* PbBrI (No. 156), (0001) plane strained biaxially by +1.6%, remaining dimensions unchanged: r2SCANh calculated band gap 3.29 eV